Computed values

Within rev-vdW-DF2, the splitting of an acac ligand from adsorbed Ru(acac)3, giving adsorbed Ru(acac)2 and co-adsorbed acac, on the ruthenium (10-15) surface precovered with 5.9 NH per square nanometre (1.69 nm² cell, acac: acetylacetonate) (remark: the layer rearranges into a higher form than its reference, and a lower one may exist; the search may have missed a lower arrangement of the layer) is found to have a Ru-O distance in the transition state (breaking bond) of 2.77 Å, a magnitude of the transition state's imaginary frequency (rigid slab) of 64 cm-1, a net Bader charge on the adsorbate in the transition state of -1.62 e and a zero-point correction to the forward barrier of -0.03 eV.